{"compound": "Y4Se5Te", "space_group": "C2/m", "system": "neutral Se vacancy (site 2 of 3), 30-atom cell, from the pure elements", "method": "r2SCAN+rVV10", "defect formation energy [eV]": 3.62}
{"compound": "HgZn7Se8", "space_group": "Pm", "method": "HSE06", "computed maximum gap around the Fermi energy [eV]": 1.709, "computed HOMO-LUMO gap [eV]": 1.709}
{"compound": "CoAg₃Ti₃Al", "space_group": "No. 21", "method": "PBEsol", "average DOS within approximately ±0.4 eV of the Fermi level [states/eV per atom]": 1.011, "DOS spin polarization near E_F [%]": 5.76, "maximum atom-resolved spin moment [μ_B]": 0.658, "energy relative to the composition-weighted average of CoAg₃Al₄ and CoAg₃Ti₄ in their C222 forms [meV/atom]": -29.25}
{"compound": "HfSn₂Se₆", "space_group": "No. 148", "method": "r2SCAN+D3(BJ)", "computed direct gap E_g,dir [eV]": 0.777}
{"compound": "Hf₄GaC₂Se", "space_group": "No. 187", "system": "Sn_Ga, sublattice concentration 1/4", "method": "HSE06", "average DOS within approximately ±0.4 eV of the Fermi level [states/eV per atom]": 0.190}
{"compound": "VMoPt₄Si₆", "space_group": "No. 6", "system": "neutral Vac_Pt (site 1 of 4), 24-site supercell", "method": "HSE06", "average DOS within approximately ±0.4 eV of the Fermi level [states/eV per atom]": 0.191}
{"compound": "Ti3PdAl2", "system": "(100) film, about 10 Å thick ({110} on the underlying tetragonal axes)", "method": "HSE06", "computed band gap [eV]": 0.00}
{"compound": "LaCu2InO4", "space_group": "P-3m1", "method": "BLYP+D3", "computed direct gap E_g,dir [eV]": 0.640}
{"compound": "Pd₂Al", "space_group": "No. 62", "system": "(001) facet, film 3.9 angstroms in thickness", "method": "HSE03", "remark": "doubtful", "average DOS within approximately ±0.2 eV of the Fermi level [states/eV per atom]": 0.336}
{"compound": "Au₄GaSnSb₂", "space_group": "No. 139", "system": "(100) facet, film 8.4 angstroms in thickness", "method": "LDA", "remark": "doubtful: it includes the strain energy of another functional's geometry", "surface energy [J/m²]": 0.67}
{"compound": "ZrCr₂Al₄", "space_group": "No. 139", "system": "(101) facet, film 7.9 angstroms in thickness", "method": "SevenNet-l3i5 (machine-learned potential)", "surface energy [J/m²]": 1.63}
{"compound": "W4Se3Te5", "space_group": "P3m1", "method": "r²SCAN", "computed maximum gap around the Fermi energy [eV]": 0.745, "computed HOMO-LUMO gap [eV]": 0.745}
{"compound": "HgZn₂S₂Se", "space_group": "No. 156", "system": "(11-20) facet, film 4.0 angstroms in thickness", "method": "HISS+SOC", "remark": "doubtful: it includes the strain energy of another functional's geometry", "surface energy [J/m²]": 0.27}
{"compound": "WMoSeTe3", "space_group": "Pmm2", "method": "r2SCAN+rVV10", "a-axis lattice constant [angstrom]": 3.483, "unit-cell parameter b [angstrom]": 14.00, "c-axis lattice parameter [angstrom]": 6.027}
{"compound": "CrB-type NdPt", "experiment": "NdPt (phase not stated): formation enthalpy -208.8 kJ/mol (298 K, high temperature calorimetry)", "method": "MACE-MPA-0 (machine-learned potential)", "ΔE_f [eV/atom]": -1.15}
{"compound": "Ge₆TeSe₅", "space_group": "No. 8", "system": "neutral V_Se (site 3 of 3), 36-atom cell, chemical potentials of the pure elements", "method": "r²SCAN", "defect formation energy [eV]": 2.38}